Simulation summary

[r2SCAN on HSE06 geometries] B1 MgO, gold dopant on a magnesium site, charge 0, spin 1/2, about D4h symmetry, nucleus: Mg with 6 O at 2.09 to 2.12 Å, 2.99 Å from the atom with the most spin, mean of 4 alike: C_Q(²⁵Mg) = 1.44 MHz, Voronoi spin population of the atom = -0.003 electrons